Calculated properties

crystal & case & method & remark & result \\
\hline
amorphous SiO2 with 4.1 OH per nm² & reaction C4H11O2Si* + H2O → C4H12O3Si + H* at a full inhibitor layer of butyltrihydroxysilane (bound by Si(nBu)(OH)3 + H* → SiC4H11O2* + H2O; 2.8 per nm²), 1.45 nm² cell & r2SCAN+rVV10 & one patch of a glass that a learned potential made; the slab has a lower form & Bader charge on the reacting Si atom in the transition state 3.20 e; Bader charge on the reacting H atom in the transition state 0.65 e \\
amorphous HfO$_2$ (6.7 OH/nm²) after the reaction Ru(dmbd)(CO)$_3$ → Ru(dmbd)(CO)$_2$* + CO & H2 adsorbed, in-plane cell area 1.19 nm² & r2SCAN+rVV10 & one patch of a glass that a learned potential made; the precursor's own reaction is doubtful & change in surface dipole moment per simulation cell upon adsorption (positive when its positive end faces outward) 0.02 e Å; zero-point correction to the adsorption energy, ΔE$_{ZPE}$ 0.08 eV; entropy of adsorption in the harmonic approximation at 250 °C and 1 bar -88 J/(mol K) \\
bare TiN(100) & RuO4 adsorbed on a full inhibitor layer of 2,2,6,6-tetramethyl-3,5-heptanedione (enol) (bound by Hthd → C11H19O2* + ½ H2; 1.7 per nm²), 1.78 nm² cell, gas at 10 Pa & transition-state theory on optB88-vdW//r2SCAN+rVV10 & not checked against measurements; its electronic state is in doubt; with estimated vibrations & log10 of the equilibrium fractional coverage by the intact molecule at 250 °C, ignoring reactions 0.0 \\
pristine W(110) & reaction [C8H18O3P]H* + MoCl5 → [C8H18O3P]MoCl4* + HCl at a full inhibitor layer of octylphosphonic acid (bound by OctPO3H2 → PC8H18O3* + ½ H2; 5.4 per nm²), 1.48 nm² supercell, gas pressure 10 Pa & transition-state theory on r2SCAN+rVV10 & not checked against measurements; each molecule is taken to wait as the bound ion; from a constrained structure, not a true saddle; the adsorbed precursor is ionized, so this holds only at about one per cell; the final products' energy is unknown; with estimated vibrations & log10 of the net rate per site in s⁻¹ at 250 °C, ignoring competing reactions -19.0; log10 of the net rate per site in s⁻¹ at 400 °C, ignoring competing reactions -13.4; log10 of the net rate per site in s⁻¹ at 550 °C, ignoring competing reactions -11.2 \\
bare Ru(0001) & H2O adsorbed on a full inhibitor layer of N,N-dimethylaniline (bound by PhNMe2 → C8H10N* + ½ H2; 1.9 per nm²), 1.57 nm² cell & r2SCAN+rVV10 & - & closest approach of the molecule's H to any surface Ru atom 2.57 Å; net molecular charge in the adsorbed state (Bader partitioning) -0.05 e \\
pristine Cu(111) & reaction Hf(NMe2)4 → Hf(NMe2)3* + NMe2* (Hf(NMe2)4 = tetrakis(dimethylamido)hafnium) at a full inhibitor layer of octylphosphonic acid (bound by OctPO3H2 → PC8H18O3* + ½ H2; 5.4 per nm²), less one molecule per cell,, 1.48 nm² supercell, gas pressure 10 Pa & transition-state theory on rev-vdW-DF2//r2SCAN+rVV10 & not checked against measurements; a surface atom is drawn up, over an unknown barrier; from a constrained structure, not a true saddle; its electronic state is in doubt; the final products' energy is unknown; the inhibitors move aside, over an unknown barrier; the reference layer relaxed to a lower form; with estimated vibrations & log10 of the net rate per site in s⁻¹ at 150 °C, ignoring competing reactions -60.1; log10 of the net rate per site in s⁻¹ at 250 °C, ignoring competing reactions -49.6; log10 of the net rate per site in s⁻¹ at 350 °C, ignoring competing reactions -42.5 \\